With RPBE on rescaled rev-vdW-DF2 geometries, we obtain for a single Ni-for-Ti substitution 5.1 Å under the mixed Si–Ti termination of TiSi(210) (axes b < c < a) (remark: the same calculation in rev-vdW-DF2 missed its lab check on pure metals) a substitution energy (Ni taken from ferromagnetic solid Ni, Ti returned to solid Ti) of 2.06 eV.
With r2SCAN, we obtain for P_W in a-Ru46W28N26 (mean over sites) (remark: not checked against measurements; a learned potential made the glass; only 2 sites gave a value) a substitution energy (against bulk P and bulk W) of 1.08 eV.
Calculations on the Si-terminated (021) surface of C49-TiSi2 containing one W-on-Ti point defect at a depth of 4.2 Å (axes a < c < b) with BEEF-vdW on rescaled rev-vdW-DF2 geometries (remark: the same calculation in rev-vdW-DF2 missed its lab check on pure metals; the real surface would probably be partly covered by its own adatoms) yield a substitution energy (W taken from solid W, Ti returned to solid Ti) of 1.36 eV and a segregation energy (from the like site 4.5 Å deep, negative if this site is favored) of -0.11 eV.
Calculations on Ni/Si-terminated NiSi(010) with one Ni atom 0.1 Å below the surface replaced by Ag (axes b < a < c) with BEEF-vdW on rescaled rev-vdW-DF2 geometries (remark: the same calculation in rev-vdW-DF2 missed its lab check on pure metals) yield a substitution energy (Ag taken from solid Ag, Ni returned to ferromagnetic solid Ni) of 0.78 eV and a segregation energy (from the like site 5.0 Å deep, negative if this site is favored) of -1.72 eV.
With RPBE on rescaled rev-vdW-DF2 geometries, we obtain for Rh in place of one Ru atom in the top plane of the Ru(10-10) surface (remark: the same calculation in rev-vdW-DF2 missed its lab check on pure metals) a substitution energy (Rh taken from solid Rh, Ru returned to solid Ru) of -0.39 eV and a segregation energy (from the like site 4.6 Å deep, negative if this site is favored) of -0.34 eV.
With rev-vdW-DF2, we obtain for Mo_Ta defect at a depth of 3.3 Å in N-terminated ε-TaN(10-11) (remark: this method missed its lab check on pure metals) a substitution energy (Mo taken from solid Mo, Ta returned to solid Ta) of 1.23 eV.
With RPBE on r²SCAN geometries, we obtain for Zr_W in a-Ru46W28N26 (mean over sites) (remark: not checked against measurements; a learned potential made the glass; only 2 sites gave a value) a substitution energy (against bulk Zr and bulk W) of -1.76 eV.
With BEEF-vdW on rescaled rev-vdW-DF2 geometries, we obtain for a substitutional Zr impurity at a lattice site 5.2 Å beneath the (111) surface of Mo (remark: the same calculation in rev-vdW-DF2 missed its lab check on pure metals) a substitution energy (Zr taken from solid Zr, Mo returned to solid Mo) of 0.08 eV.
With RPBE on rescaled rev-vdW-DF2 geometries, we obtain for Mo in place of one Ti atom 1.1 Å below the Si/Ti-terminated Ti5Si3(0001) surface (remark: the same calculation in rev-vdW-DF2 missed its lab check on pure metals) a substitution energy (Mo taken from solid Mo, Ti returned to solid Ti) of 0.28 eV and a segregation energy (from the like site 3.8 Å deep, negative if this site is favored) of 0.10 eV.
Calculations on substitutional Ir at the Si site 2.6 Å below the Si-terminated (011) surface of MnP-type RhSi (axes b < a < c) with rev-vdW-DF2 (remark: this method missed its lab check on pure metals) yield a substitution energy (Ir taken from solid Ir, Si returned to solid Si) of 3.48 eV and a segregation energy (from the like site 4.2 Å deep, negative if this site is favored) of -0.25 eV.
Calculations on one W_N substitutional defect at 4.3 Å depth under the TiN(100) surface (W relaxes off the site) with rev-vdW-DF2 (remark: this method missed its lab check on pure metals) yield a substitution energy (W taken from solid W, N returned to gaseous NH3 minus 3/2 H2) of 11.08 eV.
With r2SCAN, we obtain for Ag on W's site in amorphous Ni55W45 (mean over sites) (remark: not checked against measurements; a learned potential made the glass; only 1 site gave a value) a substitution energy (against bulk Ag and bulk W) of 1.53 eV.
With RPBE on rescaled rev-vdW-DF2 geometries, we obtain for a single Nb-for-Pt substitution 4.0 Å under the terminating Si plane of PtSi(011) (axes b < a < c) (remark: the same calculation in rev-vdW-DF2 missed its lab check on pure metals) a substitution energy (Nb taken from solid Nb, Pt returned to solid Pt) of 0.83 eV.
With r2SCAN, we obtain for Pd_Hf in a-Hf41Si11N48 (mean over sites) (remark: not checked against measurements; a learned potential made the glass) a substitution energy (against bulk Pd and bulk Hf) of 2.71 eV.
With r2SCAN, we obtain for K_Ru in a-Ru70Ta30 (mean over sites) (remark: not checked against measurements; a learned potential made the glass) a substitution energy (against bulk K and bulk Ru) of 5.40 eV.
Calculations on In_Mo in MoSi2(10-11) (hexagonal, Si termination, site depth 1.2 Å) (In relaxes off the site) with RPBE on rescaled rev-vdW-DF2 geometries (remark: the same calculation in rev-vdW-DF2 missed its lab check on pure metals) yield a substitution energy (In taken from gaseous InH3 minus 3/2 H2, Mo returned to solid Mo) of -0.21 eV and a segregation energy (from the like site 4.6 Å deep, negative if this site is favored) of -3.17 eV.
Calculations on Rh in place of one Pt atom in the top plane of the Pt(111) surface with RPBE on rescaled rev-vdW-DF2 geometries (remark: the same calculation in rev-vdW-DF2 missed its lab check on pure metals) yield a substitution energy (Rh taken from solid Rh, Pt returned to solid Pt) of 0.32 eV and a segregation energy (from the like site 4.6 Å deep, negative if this site is favored) of 0.38 eV.
With r²SCAN+rVV10 on rescaled rev-vdW-DF2 geometries, we obtain for substitutional N at a top-layer Sc site of the Sc-terminated ScSi(010) surface (axes c < a < b, N relaxes off the site) (remark: the same calculation in rev-vdW-DF2 missed its lab check on pure metals; metastable, as the impurity lies lower away from the site) a substitution energy (N taken from gaseous NH3 minus 3/2 H2, Sc returned to solid Sc) of 2.43 eV.
Calculations on Ir in place of one Si atom in the top plane of the Si-terminated IrSi(011) surface (axes b < a < c) with rev-vdW-DF2 (remark: this method missed its lab check on pure metals) yield a substitution energy (Ir taken from solid Ir, Si returned to solid Si) of 2.69 eV.
With r²SCAN+rVV10 on rescaled rev-vdW-DF2 geometries, we obtain for a single Ir-for-Si substitution 0.6 Å under the mixed Co–Si termination of CoSi(100) (remark: the same calculation in rev-vdW-DF2 missed its lab check on pure metals; the slab may have a lower magnetic state; the clean slab may be magnetic) a substitution energy (Ir taken from solid Ir, Si returned to solid Si) of 2.04 eV.
With rev-vdW-DF2, we obtain for a substitutional S impurity at a lattice site 4.5 Å beneath the (0001) surface of Ti (remark: this method missed its lab check on pure metals; magnetic, but relaxed without spin) a substitution energy (S taken from gaseous H2S minus H2, Ti returned to solid Ti) of -1.59 eV.
With BEEF-vdW on rescaled rev-vdW-DF2 geometries, we obtain for substitutional Rh at a top-layer Si site of the Si-terminated NbSi2(10-12) surface (Rh relaxes off the site) (remark: the same calculation in rev-vdW-DF2 missed its lab check on pure metals; metastable, as the impurity lies lower away from the site) a substitution energy (Rh taken from solid Rh, Si returned to solid Si) of 0.91 eV and a segregation energy (from the like site 4.1 Å deep, negative if this site is favored) of -0.48 eV.
Calculations on Co/Si-terminated CoSi2(110) with one Co atom 1.9 Å below the surface replaced by Mo (Mo relaxes off the site) with rev-vdW-DF2 (remark: this method missed its lab check on pure metals; metastable, as the impurity lies lower away from the site) yield a substitution energy (Mo taken from solid Mo, Co returned to ferromagnetic solid Co) of 1.82 eV.
With RPBE on rescaled rev-vdW-DF2 geometries, we obtain for a single Mg-for-Ni substitution 1.4 Å under the terminating Al plane of NiAl(100) (remark: the same calculation in rev-vdW-DF2 missed its lab check on pure metals; the clean slab may be magnetic) a substitution energy (Mg taken from solid Mg, Ni returned to ferromagnetic solid Ni) of 1.83 eV.
Calculations on palladium incorporated at one Al lattice site 5.3 Å beneath the Al3Ta(110) surface (Al-terminated) with r²SCAN+rVV10 on rescaled rev-vdW-DF2 geometries (remark: the same calculation in rev-vdW-DF2 missed its lab check on pure metals) yield a substitution energy (Pd taken from solid Pd, Al returned to solid Al) of -0.13 eV.
Calculations on V substituting for W in amorphous W4N (mean over sites) with PBEsol on r²SCAN geometries (remark: not checked against measurements; a learned potential made the glass) yield a substitution energy (against bulk V and bulk W) of -0.57 eV.
With BEEF-vdW on rescaled rev-vdW-DF2 geometries, we obtain for zinc incorporated at one Si lattice site 5.3 Å beneath the ZrSi2(021) surface (Si-terminated) (axes c < a < b) (remark: the same calculation in rev-vdW-DF2 missed its lab check on pure metals) a substitution energy (Zn taken from solid Zn, Si returned to solid Si) of 0.74 eV.
Calculations on Zr in place of one Al atom 2.1 Å below the Al/Co-terminated CoAl(110) surface with BEEF-vdW on rescaled rev-vdW-DF2 geometries (remark: the same calculation in rev-vdW-DF2 missed its lab check on pure metals) yield a substitution energy (Zr taken from solid Zr, Al returned to solid Al) of 0.68 eV and a segregation energy (from the like site 4.1 Å deep, negative if this site is favored) of -0.28 eV.